{"formula": "CdZnF4", "sg": "Cmmm", "case": "-3% uniaxial strain along [100]", "xc": "PET-OMAD-S+D3(BJ) (machine-learned potential)", "energy relative to the unstrained cell [meV/atom]": 4.015, "uniaxial stress, positive in tension [GPa]": -3.210}
{"formula": "4H-SiC", "sg": "#186", "case": "biaxial ε∥ = -1.5%, (0001) plane", "xc": "Vashishta (force field)", "energy relative to the unstrained cell [meV/atom]": 6.866, "mean in-plane stress, positive in tension [GPa]": -7.335}
{"formula": "layered LiCoO2", "sg": "R-3m", "case": "+1.5% uniaxial strain along [0001]", "xc": "DFT (LDA)", "energy relative to the unstrained cell [meV/atom]": 0.971, "uniaxial stress, positive in tension [GPa]": 3.097}
{"formula": "ordered Si0.5Ge0.5", "sg": "#166", "case": "+2% [11-20] uniaxial strain", "xc": "DFT-PBE", "energy relative to the unstrained cell [meV/atom]": 3.601, "uniaxial stress, positive in tension [GPa]": 2.605}